Simulation summary

[r²SCAN+rVV10] MoNbCo2S6 (No. 164): E_f = -0.9 eV atom⁻¹
[r2SCAN meta-GGA] Al3CoFe (No. 65): E_f = -0.3 eV atom⁻¹
[r2SCAN meta-GGA] tetragonal chromium monoboride (No. 141): E_f = -0.4 eV atom⁻¹; vs experiment: CrB (Cmcm): formation enthalpy -75.31 kJ/mol, or -0.3903 eV/atom (298 K)
[r²SCAN+rVV10] Ni2CoP (No. 86): E_f = -0.4 eV atom⁻¹
[r²SCAN+U+rVV10] Tc5Cu6O16 (No. 5): E_f = -1.1 eV atom⁻¹
[r²SCAN+rVV10] LaNbO3 (P21): E_f = -3.3 eV atom⁻¹
[r²SCAN+rVV10] Bi2Sb (No. 12): E_f = 0.0 eV atom⁻¹
[r2SCAN meta-GGA] Al3MnMg2 (No. 63): E_f = -0.2 eV atom⁻¹
[r2SCAN meta-GGA] Co2CuSe3 (No. 164): E_f = -0.2 eV atom⁻¹
[r2SCAN meta-GGA] Ni5MgSc (No. 160): E_f = -0.3 eV atom⁻¹
[r²SCAN+rVV10] Sc3BiTe6 (No. 43): E_f = -1.1 eV atom⁻¹
[r2SCAN meta-GGA] V3Fe5Zn2 (R3m): E_f = 0.0 eV atom⁻¹